Calculated properties

Compound & Space group & Case & Functional & Result \\
\hline
CuAu-ordered Ga$_{0.5}$Al$_{0.5}$As & - & Zr-for-Al substitution (ZrAl), alloy with ordered site occupancies & DD-RSH-CAM & d$_{min}$(Zr–As), q = +1 2.57 Å; displacement of Zr from the lattice site in charge state +1 0.03 Å; d$_{min}$(Zr–As), q = 0 2.60 Å; displacement of Zr from the lattice site in charge state 0 0.04 Å; d$_{min}$(Zr–As), q = -1 2.59 Å; displacement of Zr from the lattice site in charge state -1 0.06 Å \\
ordered In$_{0.75}$Al$_{0.25}$As & P-43m & Zr-for-In substitution (ZrIn), alloy with ordered site occupancies & r²SCAN+rVV10 & d$_{min}$(Zr–As), q = +1 2.62 Å; displacement of Zr from the lattice site in charge state +1 0.02 Å \\